Relaxed structures from a DFT study of the reaction Ti(N(CH3)2)3(Cp)* + H* → Ti(N(CH3)2)3* + CpH* on Si-terminated C54-TiSi2(111) precovered with 13.2 H per nm²

They can include metastable forms and reference structures, such as a clean host or a free molecule. Learned potentials proposed many of the starting structures, and made any amorphous part.

A slab (H24Si64Ti32), relaxed in rev-vdW-DF2 with the first 40 atoms held:
120
Lattice="13.9682 0 0 -5.9337 13.0041 0 0 0 27.5" pbc="T T F"
Si 10.981 0.555 6
Si 1.509 2.181 6
Si 6.006 3.806 6
Si 10.502 5.432 6
Si 1.03 7.057 6
Si 5.526 8.683 6
Si -3.946 10.308 6
Si 0.551 11.934 6
Si 8.08 1.548 6.934
Si -1.392 3.174 6.934
Si 3.104 4.799 6.934
Si 7.601 6.425 6.934
Si -1.871 8.05 6.934
Si 2.625 9.676 6.934
Si 7.122 11.301 6.934
Si -2.35 12.927 6.934
Ti 13.449 0.798 7.256
Ti 3.977 2.423 7.256
Ti 8.473 4.049 7.256
Ti -0.999 5.674 7.256
Ti 3.498 7.3 7.256
Ti 7.994 8.925 7.256
Ti -1.478 10.551 7.256
Ti 3.019 12.176 7.256
Ti 6.051 0.165 8.19
Ti 10.548 1.791 8.19
Ti 1.076 3.416 8.19
Ti 5.572 5.042 8.19
Ti 10.068 6.667 8.19
Ti 0.597 8.293 8.19
Ti 5.093 9.918 8.19
Ti -4.379 11.544 8.19
Si 1.948 1.04 8.512
Si 6.445 2.666 8.512
Si 10.941 4.291 8.512
Si 1.469 5.917 8.512
Si 5.965 7.542 8.512
Si -3.506 9.168 8.512
Si 0.99 10.793 8.512
Si 5.486 12.419 8.512
Si 8.472 0.475 9.422
Si -0.937 2.06 9.42
Si 3.477 3.696 9.431
Si 8.024 5.321 9.418
Si -1.469 6.957 9.403
Si 3.052 8.566 9.4
Si 7.53 10.206 9.432
Si -1.891 11.786 9.435
Si 4.3 1.29 9.712
Si -0.664 4.55 9.709
Si 3.822 6.178 9.737
Si 8.341 7.815 9.709
Si -1.113 9.404 9.701
Si 3.351 11.079 9.7
Si 7.856 12.672 9.735
Si 8.828 2.947 9.755
Si 10.918 0.646 10.473
Si 5.866 3.88 10.456
Si -3.998 10.349 10.526
Si 10.438 5.486 10.632
Si 0.946 7.186 10.611
Si 1.44 2.29 10.745
Si 5.51 8.778 10.666
Si 0.546 12.062 10.694
Ti 1.318 9.656 10.916
Ti 6.787 1.555 11.04
Ti 11.331 3.101 11.043
Ti 1.771 4.808 11.014
Ti 6.265 6.342 11.018
Ti 5.825 11.287 11.03
Ti -3.659 12.832 11
Ti -3.069 7.995 11.073
Ti -1.2 5.824 11.871
Ti -1.465 10.584 11.907
Si 4.636 0.102 12.002
Ti 13.46 0.824 12.035
Ti 3.894 2.455 11.97
Si 8.645 6.641 12.041
Ti 3.401 7.346 12.016
Ti 7.89 8.96 11.955
Si 3.658 9.862 11.983
Ti 2.91 12.206 11.974
Ti 8.52 4.142 12.075
Si 9.191 1.764 12.194
Si 4.147 5.012 12.221
Si 8.224 11.465 12.201
Si -0.253 3.429 12.292
Si -0.545 8.256 12.259
H -2.573 6.919 12.469
Si 11.056 0.36 12.788
Si 6.103 3.719 12.764
Si -3.799 10.196 12.885
Si 1.083 6.345 13.14
Si 2.011 0.933 13.244
H 4.673 1.166 13.23
Si 5.927 7.539 13.208
Si 0.954 10.688 13.209
H 3.633 10.903 13.235
Si 11.071 4.153 13.294
H 8.613 7.73 13.263
H 8.783 2.796 13.389
H 3.763 6.082 13.398
H 2.064 7.589 13.377
H 4.426 8.211 13.399
H 6.578 8.99 13.403
H 1.596 12.158 13.422
H 7.761 12.492 13.366
H 0.522 1.409 13.533
H 2.619 2.394 13.456
H 9.62 4.886 13.486
H -0.537 11.216 13.504
H 12.289 1.073 13.563
H 7.357 4.342 13.612
H -2.075 5.473 13.604
H -0.032 3.507 13.792
H 1.195 5.771 14.536
H 1.279 10.057 14.529
H 2.294 0.295 14.572
H 11.224 3.492 14.631
H 6.105 6.958 14.582
